formula  symmetry  system  method  remark  result
unsaturated bond on a Si atom bonded to three C atoms, close to the interface of SiO2 on 4H-SiC(11-20)  -  0.8 Å into the 4H-SiC from interface 1, total charge +1, reaction: Si-H + H in a bond of the channel → bare Si + H2  r2SCAN  one path at one site in one model; the bonds that change differ from those named; the H2 is bound to the site; may include a change elsewhere in the stack; only H's modes are counted; the same calculation in HSE06 missed its lab check  forward-barrier shift from zero-point motion with hydrogen -0.148 eV; change in forward barrier height due to zero-point energy, deuterated -0.105 eV; ZPE(transition state) − ZPE(final state) for hydrogen -0.029 eV; ΔE_ZPE,rev (D) -0.021 eV; ZPE correction to the reaction energy (H) -0.119 eV; zero-point energy contribution to ΔE of reaction, with deuterium -0.084 eV
beta-silicon nitride  P63/m, hexagonal  cadmium substituting for silicon, -2 charge state, 1 × 10²⁰ defects per cm³, excluding scattering by free carriers, isotropic average  r2SCAN + T-matrix and Boltzmann transport  this method missed its lab check on dopants that give free carriers; the defect's scattering is probably a little low; this method makes the pure crystal's conductivity far too high; a defect's relative effect may be much too large  reduction in lattice thermal conductivity at 300 K 74 %